Simulation summary

Crystal  Space group  Method  Computed widest gap in the density of states around E_F [eV]  Computed HOMO-LUMO energy gap ΔE_HL [eV]
monoclinic TaNbO5 (tantalum niobium oxide)  P2/m  r2SCAN meta-GGA  2.990  2.990
orthorhombic MoCr2Ge6 (molybdenum chromium germanide)  C222  r²SCAN0  1.758  1.758